Simulation summary

With DFT-LDA, we obtain for Cu3S4Sn in No. 121 a net spin moment of 0.00 Bohr magnetons per atom.
Calculations on Cl6K2Tc in No. 225 with r2SCAN meta-GGA yield a volumetric mass density of 2.70 g/cc, an energy above the convex hull of competing phases of -111 meV per atom and a cohesion energy of 3.40 eV/atom.
Calculations on alpha-Fe2O3 with r²SCAN+U yield an elastic shear modulus of 93 GPa and an elastic modulus (E) of 243 GPa. Experiment gives it a shear modulus of 92.8 GPa (hematite, isotropic mean value for mineral) and a Young's modulus of 275 GPa (hematite).
Calculations on CrH4Ti in No. 123 with HSE06 hybrid DFT yield a calculated VBM–CBM gap of 0.00 eV.